DFT results

Task: estimate the r²SCAN result for orthorhombic Ni3MoTi4 (Cmcm) (remark: the magnetic order is undecided).
Answer: net magnetization 0.1 μB/atom

Task: estimate the r²SCAN result for rhombohedral Ni2CoAc (R-3m).
Answer: net magnetization 0.0 μB/atom

Q: What does r2SCAN+U give for orthorhombic CuLuO3 (Cmc2_1)?
A: The net magnetization is 0.0 μB/atom.

Task: estimate the r2SCAN+rVV10 result for hexagonal FeSi3P5 (P6_3/mmc).
Answer: net magnetization 0.0 μB/atom

Task: estimate the r²SCAN result for hexagonal Ni6LaSi4 (P-6m2).
Answer: net magnetization 0.0 μB/atom

Task: estimate the r²SCAN result for triclinic BaGeO2 (P-1).
Answer: net magnetization 0.0 μB/atom

Task: estimate the r²SCAN result for cubic Al2Os3ReTa2 (Pn-3m).
Answer: net magnetization 0.0 μB/atom

Task: estimate the r²SCAN result for YAuRu2O6 (P4/nbm).
Answer: net magnetization 0.0 μB/atom